PBEsol on rescaled r²SCAN geometries predicts that a freestanding 0.88 nm (0001) film of hexagonal NbSi2 (niobium disilicide) (P6222) (4-atomic-layer-thick film) has a DOS at EF of 0.773 states/(eV atom).
r2SCAN predicts that an O atom (bonded to 1 In and 2 Ga at 1.83 to 2.16 Å) (the higher in coupling of 2 such) in amorphous 1:4:1 indium-gallium-zinc oxide (undefected host, quenched structure no. 1) (remark: such values missed their lab check; a learned potential made the glass) has a C_Q (e²qQ/h) of ¹⁷O of 5.41 MHz and an asymmetry ηQ of the quadrupole coupling tensor of 0.32.
r2SCAN gives off-center Cl on the V site in tetragonal Al3V (vanadium trialuminide) (I4/mmm) (Strukturbericht D0_22) an Ω_rel (supercell size: 256 sites) of 13.5 Å3, a distance from the point-defect atom to the closest aluminum atom of 2.40 Å and a distance of the Cl defect atom from the centre of its site of 0.89 Å.
HISS gives V_O near the a-Al2O3/a-InGaZnO4 interface (in the amorphous InGaZnO4, 6.6 Å away from interface 2) (remark: one site in one model; shallow levels aren't counted; includes a wider rearrangement of the stack; a lower structure may be missing) a stable charge state at the VBM of amorphous InGaZnO4 of 2 e and a stable charge state at the CBM of amorphous InGaZnO4 of 0.00 e.
CCSD(T)//ωB97X-D3(BJ) gives the gas-phase dissociative ionization e⁻ + AsFCl2 → AsCl2 + F⁺ + 2 e⁻ (remark: not checked against measurements) a thermochemical threshold Eth(0 K) of 21.88 eV.
r²SCAN+rVV10 gives the reaction O-H* + Hf(NMe2)4 → O-Hf(NMe2)3* + HNMe2 (Hf(NMe2)4 = tetrakis(dimethylamido)hafnium) at a full inhibitor layer of butylphosphonic acid (bound by BuPO3H2 + OH* → PC4H10O3* + H2O; 4.5 per nm²) on hydroxylated ZrO2(-111) in the monoclinic phase, with 4.5 bridging OH/nm² (in-plane cell area 1.33 nm²) (remark: not checked against measurements; from a constrained structure, not a true saddle; the reference layer relaxed to a lower form) an ETS relative to the separated reactants of 10.19 eV, a transition-state energy relative to the adsorbed state of 10.96 eV and a transition-state energy difference between the inhibited and uninhibited surfaces (inhibited − uninhibited, each at its best site) of 12.67 eV.
RPBE at r²SCAN's lattice gives the C_Si-P_Si complex in beta-trisilicon tetranitride (P63/m) (charge 0, C1 symmetry, local vibrational mode: the highest of 4, mainly a stretch of N-P) a wave number within the harmonic approximation of 1270 cm^-1.
RPBE on rescaled rev-vdW-DF2 geometries gives substitutional Ru on one Si site 5.1 Å below the Si-terminated PtSi(011) surface (c > a > b cell setting, Ru does not stay on the site when relaxed) (remark: the same calculation in rev-vdW-DF2 missed its lab check on pure metals) a substitution energy of Ru for Si relative to bulk Ru and bulk Si of 2.33 eV.
PBEsol gives randomly distributed substitutional Co on Al sites in cubic CoAl (cobalt monoaluminide) (Pm-3m) (starting from ferromagnetic order, with defects on 24% of aluminum positions, or 11.8 out of 100 sites in the crystal) an average magnitude of the atomic magnetic moments of 0.46 μ_B and a largest local magnetic moment magnitude of 1.77 μ_B.
rev-vdW-DF2 predicts that TiBr on the γ-TiAl(110) surface terminated by Al (remark: this method missed its lab check) has a formation energy E_f with respect to solid titanium and gaseous HBr and H2 of -1.72 eV.
r²SCAN with spin–orbit coupling + Boltzmann transport with a constant mean free path predicts that tetragonal Sn2AuLi2 (I41/amd) (DFT-r2SCAN optimised crystal structure) (remark: the same calculation in r2SCAN missed its lab check) has a Hall carrier concentration nH at 295 K (from the magnitude of the mean RH) of 1.25 ×10²² cm⁻³ and a carrier Hall mobility normalised to a mean free path of 1 nm at 295 K of 2.43 cm2/V·s.
r²SCAN+rVV10 predicts that the reaction O(surface) + 2 HF(g) → 2 F(surface) + H2O(g) on rearranged form of amorphous Al2O3 with F, after replacing 2.7 O per nm² by 2 F each (1.11 nm² cell) (remark: not checked against measurements; one patch of a glass that a learned potential made) has an integral reaction energy at this coverage, averaged from zero coverage of -1.71 eV and an interval-averaged reaction energy (coverage from 1.8/nm² to the current coverage) of -1.87 eV.
r²SCAN ΔSCF on r²SCAN+rVV10 geometries predicts that an O atom (in OH; bonded to H, and to 3 Ru of the surface) of reacted atomic O (turned into OH (with H from the slab, on Ru)) on Ru(0001) surface with a monolayer of hydrogen adsorbed at fcc hollow sites (adsorbate coverage of 0.99 per nm²) (remark: not checked against measurements; other products may be lower) has an O 1s binding energy shift relative to O bonded to 2 H in gas-phase H2O, with the work function of the adsorbate-free surface added of -3.49 eV, an initial-state O 1s CLS vs O bonded to 2 H in H2O(g), after adding Φ of the adsorbate-free surface of 1.80 eV and a core-hole relaxation component of the oxygen 1s binding energy shift relative to O bonded to 2 H in an isolated H2O molecule, vacuum-aligned by adding the work function of the adsorbate-free slab of -5.29 eV.
RPBE + a Boltzmann size-effect model predicts that C49 hafnium disilicide (Cmcm) (Fuchs–Sondheimer p = 0, no grain-boundary scattering, averaged over orientations) (remark: not checked against measurements; its bulk resistivity comes from a calculation that missed its lab check) has a thin-film resistivity at 295 K and 5 nm thickness of 48.3 uOhm cm, a thin-film resistivity at 295 K and 10 nm thickness of 36.1 uOhm cm, a thin-film resistivity at 295 K and 20 nm thickness of 29.5 uOhm cm and a thin-film resistivity at 295 K and 50 nm thickness of 25.5 uOhm cm.
ωB97M-V//ωB97X-D3(BJ) predicts that PF3⁻ formation from gaseous Co(CO)(NO)(PF3) by electron-induced ion-pair dissociation, leaving Co(CO)(NO)⁺ (remark: not checked against measurements; spin-contaminated) has a thermochemical threshold Eth(0 K) of 8.70 eV.
PBE0-D3(BJ)//ωB97X-D3(BJ) gives the gas-phase ion-pair dissociation e⁻ + SeI3 → SeI2⁺ + I⁻ + e⁻ (remark: not checked against measurements) a thermochemical threshold Eth(0 K) of 5.98 eV.
r²SCAN+rVV10 gives a short-circuited WN(0001)/Hf0.5Zr0.5O2(111)/WN(0001) capacitor with a polar Pca2_1 film and N-terminated electrodes (6 cation planes thick, ordered alloy, NiAs-type WN strained to fit the film, abrupt single-domain model, polarization counted from cubic fluorite, at the interface that the polarization points away from) (remark: not checked against measurements; an electrode reconstructed) an interlayer spacing between the last cation layer of the film and the first electrode layer of 3.51 Å, a vertical buckling in the electrode's terminating layer at the interface of 0.33 Å, an areal charge density σ of the nearer electrode half from Bader analysis of 0.45 e/nm², an average Bader charge of the film's outermost O atoms of -1.27 e and a maximum height of the film's O atoms above its outermost cation plane of 1.13 Å.
r²SCAN-D4//ωB97X-D3(BJ) gives electron attachment to an isolated Ir(OAc)3 molecule with dissociation into neutral Ir(OAc)2 and the OAc⁻ anion (remark: not checked against measurements) a thermochemical threshold Eth(0 K) of 0.38 eV.
a collision-limit estimate on PBE0-D3(BJ) predicts that the gas-phase reaction GaCl2(OSiMe3) → GaCl2 + OSiMe3 (remark: not checked against measurements) has a common logarithm of an upper bound on the high-pressure-limit rate constant in s⁻¹ at 200 °C of -25.9, a common logarithm of an upper bound on the high-pressure-limit rate constant in s⁻¹ at 300 °C of -17.9 and a common logarithm of an upper bound on the high-pressure-limit rate constant in s⁻¹ at 400 °C of -12.3.
transition-state theory on r²SCAN+rVV10 predicts that an isolated Ru adatom on Cu(111) under 3% biaxial compressive strain (remark: not checked against measurements; only a scale, as the barrier is under 3 kT) has a hopping rate per path in the easiest direction at 25 °C of 9.4e+11 s⁻¹, a hopping rate per path in the easiest direction at 100 °C of 1e+12 s⁻¹, a hopping rate per path in the easiest direction at 250 °C of 1.2e+12 s⁻¹ and a hopping rate per path in the easiest direction at 400 °C of 1.2e+12 s⁻¹.
rev-vdW-DF2 on r²SCAN+rVV10 geometries predicts that the reaction B-N + HF → B-F + H-N of one molecule with one B-N bond in Si28B24N54C8H10 model of amorphous SiBCN with 8 at.% hydrogen (averaged over 3 representative bonds) (remark: barely checked against measurements; the glass is a bond-switching model; this glass's gap and easiest reactions may be those of defects; probably about 0.2 eV too low, to judge by coupled cluster on molecules; many such bonds gave no path; at some sites the attacked bond doesn't fully break; at some sites a higher saddle may lie on the way) has a transition state energy ETS (referenced to the free gas and pristine glass) of 0.78 eV and a reaction barrier measured from the molecule's most stable state beside the bond of 0.65 eV.
transition-state theory on r²SCAN+rVV10 with PBEsol's prefactor predicts that Rh/Rh(111), single adatom at an A-type step with alternating Rh and In edge atoms (remark: this method missed its lab check on barriers; the slab's magnetism may be an artefact; the added element's arrangement is assumed) has a rate constant k(25 °C) per path for terrace hops of 1.9e+09 s⁻¹, a rate constant k(100 °C) per path for terrace hops of 7.9e+09 s⁻¹, a rate constant k(250 °C) per path for terrace hops of 4e+10 s⁻¹ and a rate constant k(400 °C) per path for terrace hops of 9.7e+10 s⁻¹.
scalar-relativistic LDA predicts that the Rb–Pb pair (neutral atoms, isolated) (lowest electronic state found, relative to the separated-atom limit) (remark: not checked against measurements; lacks spin-orbit coupling, which matters here) has an interaction energy at a separation of 1.1 Å of 180.0 eV, an interaction energy at a separation of 1.2 Å of 120.7 eV, an interaction energy at a separation of 1.3 Å of 82.29 eV, an interaction energy at a separation of 1.4 Å of 56.73 eV, an interaction energy at a separation of 1.5 Å of 39.36 eV and an interaction energy at a separation of 1.6 Å of 27.40 eV.
r²SCAN with HSE06 band edges gives Si_Y in trigonal yttrium oxide fluoride (remark: a charge may not be stable; a further charge may be stable; this method missed its lab check) a most positive stable charge state of 1 e and a minimum stable charge state of -1 e.
r²SCAN+rVV10 predicts that one adsorbed W atom on an Pd(111) substrate (remark: this method missed its lab check on barriers; the slab's magnetism may be an artefact) has a lowest hopping diffusion barrier of 0.086 eV.
r²SCAN-D4//ωB97X-D3(BJ) predicts that the gas-phase ion-pair formation e⁻ + GeEt3Cl → GeEt3⁺ + Cl⁻ + e⁻ (remark: not checked against measurements) has a thermochemical threshold Eth(0 K) of 7.02 eV.
r²SCAN+rVV10 gives Fe_i in cubic AlSb (aluminium antimonide) (F-43m) a shortest Fe–Al separation, defect charge +1 of 2.67 Å and a shortest Fe–Al separation, defect charge -1 of 2.55 Å.
r²SCAN+rVV10 predicts that the reaction Si-N + H2 → Si-H + H-N of one molecule with one Si-N bond in a-SiN:H with 20 at.% H (Si44N62H26 model) (scission of a representative 1.71 Å bond, with 4 N around the attacked silicon and 3 Si around the leaving nitrogen, whose other bonds lie 117° and 126° from it) (remark: the glass is a bond-switching model) has a zero-point correction ΔE_ZPE for the intact molecule adjacent to the bond before reaction (vs. isolated molecule and pristine glass) of 0.13 eV.
harmonic transition-state theory on RPBE//rev-vdW-DF2 gives CNH2* → NH2* + C* on Si-terminated tetragonal MoSi2(112) (remark: the surface itself rearranges) a base-10 logarithm of the per-site reverse rate constant in s⁻¹ at 300 °C and unit coverages of -0.9.
one-shot HSE06 on r²SCAN+rVV10 orbitals and geometries predicts that a free-standing (101) slab of tetragonal (P42/nmc) Hf0.5Zr0.5O2 with 6 cation layers (indices based on a 3.6 × 3.6 × 5.2 Å unit cell, layered Hf/Zr ordering, 2 adsorbed H2O per face, 45 Å² surface cell) (remark: not checked against measurements; sensitive to the arrangement of H; the k-mesh can miss a band edge) has an electron affinity from the bulk band edge for the surface with the higher vacuum level of 1.84 eV and a bulk-based EA of the surface with the lower E_vac of 1.68 eV.
HSE06 on r²SCAN geometries gives a Ga atom (bonded to 6 O; 3.75 Å from the defect) at an O vacancy holding one H (charge +1; as H on metal; the missing O was bonded to 3 In and 1 Ga; nearest metals Ga at 1.8 Å, In at 2.3 Å, In at 2.4 Å, Ga at 3.2 Å and In at 3.3 Å) in a-InGaO (In:Ga = 1:1) (remark: such values missed their lab check; a learned potential made the glass) a ⁷¹Ga QCC (C_Q) of -15.8 MHz.
ωB97M-V/SMD//B3LYP-D4 gives the second transition state in the aqueous oxidation of the Si-Ge bond of Si(GeH3)2F-GeH3 (a cluster model of SiGe) by HO2⁻ (3 further explicit waters, etchant at 1 mol/L, multistep oxidation; at this point: Ge-O forms, Si-Ge breaks, O-O breaks and H transfer) a Si-Ge WBO (bond to leaving group) of 0.65, an IAO-derived charge of the silicon center of 0.89 e and an IAO charge on the leaving Ge of 0.11 e.